1. pyrite-type O2Sn [#205]: r²SCAN+rVV10 volumetric mass density 7.60 g/cc, energy relative to the most stable decomposition products 83 meV per atom, crystal binding energy relative to isolated atoms 4.92 eV per atom [experiment: O2Sn (rutile, P42/mnm): density 6.85 g/cm³; O2Sn (tetragonal, P42/mnm): cohesive energy 1370 kJ/mol (atomization energy at 0 K)]